Computed values

- RuO(OH)* on Ru(0001): optB88-vdW//rev-vdW-DF2 (remark: the same calculation in rev-vdW-DF2 missed its lab check) formation energy E_f with respect to solid ruthenium and gaseous H2O and H2 0.24 eV
- initially bare Ge(100), with buckled dimers (p(2×2)), after adsorbing 12.5 Br per nm², reaction Br(g) → Br(surface), 1.28 nm² cell: HSE06//r2SCAN+rVV10 (remark: r2SCAN+rVV10 missed its lab check on metals; a rebuilt layer, which a real surface needn't reach) average reaction energy from zero to this coverage -2.37 eV
- gas-phase dissociative electron attachment e⁻ + ZnMe(nBu) → Zn(nBu)⁻ + CH3: PBE0-D3(BJ)//ωB97X-D3(BJ) (remark: not checked against measurements) 0 K thermochemical threshold energy 2.29 eV
- amorphous In-Ga-O with In:Ga = 1:1, H atom (neighbours Ga at 1.63 Å (which has 3 O), Ga at 1.91 Å (4 O); nearest O at 2.45 and 2.70 Å) at an O vacancy holding two H (charge 0; as two H on metals; the missing O was bonded to 1 In and 2 Ga; nearest metals Ga at 1.9 Å, Ga at 2.0 Å, In at 2.2 Å, In at 3.2 Å and Ga at 3.2 Å): LAK on r2SCAN geometries (remark: such values missed their lab check, which had only other elements; a learned potential made the glass) ²H quadrupole coupling C_Q (eQV_zz/h) 0.082 MHz, asymmetry parameter of the nuclear quadrupole interaction 0.09
- amorphous Ga-Zn oxide (Ga:Zn = 5:1), Ga atom (bonded to 4 O; 3.04 Å from the defect) at an O vacancy holding one H (charge +1; as H on metal; the missing O was bonded to 3 Ga; nearest metals Ga at 1.7 Å, Ga at 1.8 Å, Ga at 2.2 Å, Ga at 3.5 Å and Ga at 3.5 Å): r2SCAN (remark: such values missed their lab check; a learned potential made the glass) quadrupole interaction constant C_Q of the ⁷¹Ga nucleus 19.9 MHz, asymmetry parameter of the nuclear quadrupole interaction 0.18
- the gas-phase reaction BH2F → BH + HF: transition-state theory on PBE0-D3(BJ) (remark: not checked against measurements; the saddle lies below the separated products) log10 k∞ (s⁻¹) at 200 °C -39.1, log10 k∞ (s⁻¹) at 300 °C -29.7, log10 k∞ (s⁻¹) at 400 °C -23.1
- amorphous Si46N32C26H28 (SiCN:H, [H] = 21 at.%), one N2 molecule: r2SCAN on r2SCAN+rVV10 geometries (remark: not checked against measurements; the glass is a bond-switching model; for the intact gas, which may also react with the glass; in some cells counted from a lower form of the glass) solution energy E_sol at the lowest-energy site (gas-phase reference, negative = bound, median over 5 simulation cells) 0.03 eV
- C6H6O2(aq) ⇌ H⁺(aq) + C6H5O2⁻(aq), ligand, in any protonation state: catecholate: DLPNO-CCSD(T)/CBS//B3LYP-D4 plus ωB97M-V/SMD solvation with no outer waters and a literature proton hydration energy (remark: the same calculation in ωB97M-V/SMD missed its lab check; the method's mean absolute error on like measurements is 3.2 log units) acidity constant pK_a at 25 °C 13.5
- Cu2SrSi2 (#139), at the r2SCAN equilibrium geometry: HSE06 + Boltzmann transport with a constant mean free path (remark: the same calculation in r2SCAN missed its lab check) Hall carrier density at 295 K from the absolute value of the average Hall coefficient 20.0 ×10²² cm⁻³, μ_Hall/ℓ (T = 295 K, MFP ℓ in nm) 0.250 cm² V⁻¹ s⁻¹
- amorphous In-Ga-Zn oxide (In:Ga:Zn = 4:2:3), O atom (bonded to 2 In and 2 Ga; 2.92 Å from the defect) at an O vacancy (charge +2; the missing O was bonded to 2 In and 2 Ga; nearest metals Ga at 2.3 Å, In at 2.3 Å, Ga at 2.6 Å, In at 2.6 Å and In at 3.4 Å): r2SCAN (remark: not checked against measurements; a learned potential made the glass; without the cell's charged background, about 0.2 eV higher per unit of positive charge; with the core hole its sign may differ) initial-state contribution to the O 1s binding energy shift from the average over O atoms in the defect-free film 0.30 eV, defect-induced initial-state shift in the O 1s binding energy of the same atom 0.11 eV
- [Ba(C2O4)(H2O)8] in aqueous solution, tricapped trigonal prismatic, singlet, ligand bound by 1 carboxyl O; ligand, in any protonation state: oxalate: B3LYP-D4/C-PCM with no outer waters highest harmonic frequency 3849 cm⁻¹
- amorphous Al2O3 with 7.2 OH per nm², reaction OH* + ethanedithiol → C2H5S2* + H2O (ethanedithiol = 1,2-ethanedithiol), 1.11 nm² cell, gas at 10 Pa: transition-state theory on rev-vdW-DF2//r2SCAN+rVV10 (remark: this method missed its lab check on sticking probabilities; one patch of a glass that a learned potential made; the slab has a lower form) E_a(from adsorbed state, 250 °C) in the Arrhenius rate law 0.54 eV, base-10 logarithm of the unimolecular rate constant from the adsorbed state in s⁻¹ at 250 °C 6.2, log10(k_−1/s⁻¹) for the reverse step at 250 °C 11.1, lg of the reactive collision probability at the surface at 250 °C -3.3
- wurtzite gallium nitride (#186), (Mn_Ga + Vac_Ga) complex, spin magnetic moments of 2 and 3 μB in charge states -1 and -2, respectively: HISS (remark: the spin is unsure; may be a broken-symmetry spin state) ΔQ (-1/-2) 1.75 amu^½ Å, maximum ionic displacement between the -1 and -2 charge states 0.11 Å
- sinoite (disilicon dinitride oxide), P_i center: r2SCAN with HSE06 band edges (remark: a lower state may be missing; a further charge may be stable) most positive stable charge state 3 e, lowest stable charge state -3 e
- amorphous oxide with a metal composition of In:Ga:Zn = 1:1:2, O atom (of a hydroxyl; neighbours Ga at 1.95 Å (which has 4 O), Zn at 2.01 Å (4 O), In at 2.35 Å (5 O); H at 0.981 Å; 0.98 Å from the defect) at interstitial H (charge +1; as a hydroxyl; nearest metals Ga at 2.5 Å, Zn at 2.6 Å, Zn at 2.6 Å, Ga at 2.7 Å and In at 2.7 Å): r2SCAN ΔSCF (remark: a learned potential made the glass; without the cell's charged background, about 0.2 eV higher per unit of positive charge) O 1s core-level binding energy shift relative to the O average in the defect-free film 1.80 eV
- the hcp Ru(0001) / 4 atomic planes of CsCl-type NiAl(110) / hcp Ru(0001) junction, listed from the bottom up, matched at 13:7:13 surface cells, strained by up to 1.5%, close-packed rows parallel: PBEsol (remark: the same calculation in r2SCAN missed its lab check; an idealized interface) thermodynamic work of adhesion, upper ruthenium on NiAl 4.33 J m-2